Calculated properties

[GAM] Co6ZnGaPb4 (space group P6/mmm) (remark: doubtful): formation energy = 0.5 eV atom⁻¹
[PBEsol+SOC] NbVSi (space group P4/nmm) (remark: doubtful: it includes the strain energy of another functional's geometry): formation energy = -0.7 eV atom⁻¹
[HSE06] Ti6NbV2Zn3 (space group Cmmm): formation energy = 0.0 eV atom⁻¹
[LDA] CdSnO3 (space group P21/m): formation energy = -1.5 eV atom⁻¹